Computed values

When a Ga atom (with a share of the trapped electrons; neighbours O at 1.89, 1.91 and 1.94 Å; nearest metal Zn at 2.55 Å; 1.39 Å from the defect) at an O vacancy (charge 0; the missing O was bonded to 2 In, 1 Ga and 1 Zn; nearest metals Ga at 1.4 Å, Zn at 1.6 Å, In at 2.5 Å, In at 2.9 Å and Ga at 3.1 Å) in reduced-density amorphous InGaZnO4 (ρ = 5.53 g cm⁻³) is calculated with r2SCAN (remark: a learned potential made the glass), the gain of s electrons in the atom's sphere (relative to the same atom without the defect) is 0.10.
When an O atom (in C9H23Al2O2; bonded to C and 2 Al; one of 2 alike) of the adsorbed product of the step O-SiMe3* + [AlMe2(OiPr)]2 → O-Al2Me3(OiPr)2* + SiMe4 (earlier: SiMe3(NMe2) binds at O-H and loses NMe2 as HNMe2) on α-cristobalite SiO2(101) with 4.9 single silanols per nm² (coverage 0.61 per nm²) is calculated with r²SCAN ΔSCF on r²SCAN+rVV10 geometries (remark: not checked against measurements; the product may have lower forms), the core-level O 1s binding-energy shift (relative to O bonded to C and 2 Al in gaseous [AlMe2(OiPr)]2) is 0.15 eV, the initial-state part of the O 1s shift (relative to O bonded to C and 2 Al in gaseous [AlMe2(OiPr)]2) is 0.65 eV and the final-state (screening) part of the O 1s shift (relative to O bonded to C and 2 Al in gaseous [AlMe2(OiPr)]2) is -0.50 eV.